DFT results

| compound | system | theory | remark | mean O 1s binding energy shift in the initial-state approximation, relative to the same atoms without the defect [eV] |
|---|---|---|---|---|
| underdense amorphous InGaZnO4 of density 5.53 g/cm³ | 10 O atoms (those within 4 Å of the defect) at an O vacancy (charge 0; the missing O was bonded to 1 Ga and 2 Zn; nearest metals Zn at 1.7 Å, Ga at 1.9 Å, Zn at 2.5 Å, Zn at 3.3 Å and Ga at 3.8 Å) | DFT (r2SCAN) | not checked against measurements; a learned potential made the glass; it may ionize in a larger cell | -0.05 |